Simulation summary

DFT-r2SCAN run on Mg3Pb3Se5Te (P3m1) finished: calculated band gap = 1.1 eV
DFT-HSE06 run on MgCdHg2Se4 (P4mm) finished: calculated band gap = 0.0 eV
B3PW91 run on BaSnSb2O8 (C2/m) finished: calculated band gap = 3.9 eV
DFT-HSE06 run on Nb6Mo5Ni (Immm) finished: calculated band gap = 0.0 eV
DFT-r2SCAN run on KCrF2Cl2 (P4/mmm), on the lattice of KTiF2Cl2 finished: calculated band gap = 1.5 eV
HLE17 run on PS3F (Pc), +2.4% biaxial strain in the (100) plane finished: calculated band gap = 2.7 eV
DFT-HSE06 run on Ag2ZnCl4 (Aem2) finished: calculated band gap = 3.2 eV
DFT-HSE06 run on Ti2Rh2Co2ZnAl (Imma) finished: calculated band gap = 0.0 eV
TM run on Ca3Ag2Sn2P4 (P-3m1) finished: calculated band gap = 0.0 eV
DFT-HSE06 run on TaPdNi2 (P4/mmm) finished: calculated band gap = 0.0 eV
HSE06+D3(BJ) run on HfTiVTe6 (P3m1), +0.8% biaxial strain in the (0001) plane finished: calculated band gap = 0.0 eV
HSEsol run on HgGaCl4 (P-1) finished: calculated band gap = 3.6 eV
rev-vdW-DF2 run on Ge2MnTe4 (R-3m) finished: calculated band gap = 0.0 eV
DFT-HSE06 run on Ba2CaS3 (P-3m1) finished: calculated band gap = 3.1 eV
PBE0-1/3 run on Sr2PtO4 (Cmmm) finished: calculated band gap = 4.2 eV
DFT-HSE06 run on MgK2SiSe4 (I-42m) finished: calculated band gap = 2.1 eV